First-principles data

[HSE06 on r2SCAN geometries] amorphous In-Zn oxide (In:Zn = 5:1), In atom (bonded to 6 O; 2.63 Å from the defect) at interstitial H (charge +1; as a hydroxyl; nearest metals In at 2.5 Å, In at 2.6 Å, In at 2.7 Å, In at 2.8 Å and In at 3.2 Å) (remark: such values missed their lab check, which had only other elements; a learned potential made the glass; the sign means little, as η is near 1): quadrupole coupling C_Q of ¹¹⁵In = -175 MHz